First-principles data

r2SCAN+rVV10 gives monolayer MoSe2 on Cd(10-10) a vacuum level with the sheet relative to that without it of 0.205 eV. r2SCAN+rVV10 with HSE06 band edges predicts that Cmcm Ta3N5(001) on I41/amd TiO2(101) has a valence band offset ΔE<sub>v</sub> (positive if lower in the substrate) of 1.87 eV and a conduction band offset ΔE<sub>c</sub> (positive if lower in the substrate) of 0.51 eV.